* Kr in Pm$\bar{3}$n: HSE06+D3 lattice constant a 7.757 Å, density 2.385 g/cm³, mean distance to the nearest neighbour 3.993 Å, shortest distance from Kr to its first shell of neighbours 3.878 Å, longest distance from Kr to its first shell of neighbours 4.750 Å [experiment: Kr (solid, Fm-3m): density 3.13 g/cm³ (solid)]
* YCuInGa4 in P4/mmm: MS2 density of states within about 0.2 eV of the Fermi level 0.393 states/eV per atom
* ordered Al$_{0.5}$In$_{0.5}$N in Pmn2$_1$: DFT-r2SCAN density 5.530 g/cm³, mean distance to the nearest neighbour 1.945 Å, lattice constant a 3.295 Å, lattice constant b 5.861 Å, lattice constant c 5.281 Å, mean distance from the In site to its 4 nearest neighbours 2.143 Å
* ZrCuSi2 in P4/nmm, on the lattice of ZrCuGe2: DFT-r2SCAN mean distance to the nearest neighbour 2.585 Å, mean distance from the Si site to its first shell of neighbours 2.657 Å
* As$_2$CrHf in P$\bar{3}$m1, biaxially strained by +1% in the (0001) plane: DFT-PBEsol volume 17.7 Å³/atom
* BGa$_3$Sb$_4$ in P$\bar{4}$m2: r2SCAN0 theoretical band gap 1.23 eV
* O$_4$SiZn$_2$-III in Pnma, [001]–[010] shear strain: +1.5%: DFT-r2SCAN (remark: without LO-TO splitting) highest zone-center phonon 1026 cm-1
* InN$_2$SiZr$_4$ in P$\bar{6}$m2: DFT-r2SCAN density 6.741 g/cm³, mean distance to the nearest neighbour 2.445 Å, lattice constant a 3.292 Å, lattice constant c 14.07 Å, mean distance from the Si site to its 6 nearest neighbours 2.788 Å
* CdCu$_3$Pd$_2$ in P4/mmm: DFT-PBEsol (remark: doubtful: the cell is unstable against strain in DFT) elastic constant C11 147.6 GPa, elastic constant C12 165.6 GPa, elastic constant C13 134.9 GPa, elastic constant C33 204.4 GPa, elastic constant C44 83.54 GPa
* In$_2$NiPd in P4/mmm: DFT-HSE06 lowest optical phonon at the zone centre (negative if imaginary) 57.70 cm⁻¹
* InPO4 in I41/amd: TASK theoretical smallest direct gap 5.111 eV
* TiAuIn2 in P4/mmm, -2.4% uniaxial strain along [001]: mTASK density of states within about 0.2 eV of the Fermi level 0.511 states/eV per atom, mean Fermi velocity 4.765 10⁵ m/s
* InMnSi in Pmmm: DFT-PBEsol formation energy 0.14 eV/atom
* AgCdAsO4 in I-4: DFT-HSE06 density 4.954 g/cm³, mean distance to the nearest neighbour 1.862 Å, lattice constant a 4.995 Å, mean distance from the Cd site to its 4 nearest neighbours 2.180 Å
* Cu2InGaTe4 in I-42m, +1.5% biaxial strain in the (001) plane: DFT-PBEsol volume 28.5 Å³/atom
* BGaP$_2$ in R3m, biaxially strained by +3% in the (0001) plane: DFT (LDA) volume 16.3 Å³/atom